Simulation summary

Calculations on a neutral Se vacancy (site 5 of 5) in Nb2Mo2Se5Te3 in Pm (24-atom cell) with PBE+D3(BJ) (remark: doubtful: the average over energy may be far from the value at the Fermi level itself, and can even change the other way) yield a density of states N(E) averaged over approximately EF ± 0.4 eV of 0.331 states/eV per atom.
Calculations on a neutral S vacancy (site 5 of 8) in NbWMo2S8 in P3m1 (36-atom cell) with PBE+D3(BJ) (remark: doubtful) yield a density of states N(E) averaged over approximately EF ± 0.4 eV of 0.237 states/eV per atom.
Calculations on neutral antisite Cu on the Al sublattice in Cu2AlSn in #187 (32 atoms/cell) with LDA yield a density of states N(E) averaged over approximately EF ± 0.4 eV of 0.363 states/eV per atom.
With LDA+U, we obtain for PdPt2Co3O6 in C2/m a density of states N(E) averaged over approximately EF ± 0.4 eV of 0.171 states/eV per atom.
Calculations on a Sb atom occupying a Si lattice site (site 2 of 2) in CoNiSi2 in #31 (doped with 25% antimony, biaxially strained by -1.5% in the ordered crystal's own (100) plane) with r²SCAN yield a density of states N(E) averaged over approximately EF ± 0.4 eV of 0.298 states/eV per atom.
With r²SCAN, we obtain for tantalum in #229 a density of states N(E) averaged over approximately EF ± 0.4 eV of 1.211 states/eV per atom, an isotropically averaged Drude plasma energy of 9.098 eV and a mean ρ0 × λ over crystal directions of 4.224 10⁻¹⁶ Ω m². In experiments on it, the plasma energy is 6.2 eV.
Calculations on Ge2SiC in P3m1 with GFN1-xTB (tight binding) yield a density of states N(E) averaged over approximately EF ± 0.4 eV of 0.147 states/eV per atom.
Calculations on an In atom occupying a Sn lattice site (next to 2 Au and 4 Cu) in AuCu3Sn4 in #10 (substitution level 1/16) with GGA-PBE yield a density of states N(E) averaged over approximately EF ± 0.4 eV of 0.360 states/eV per atom.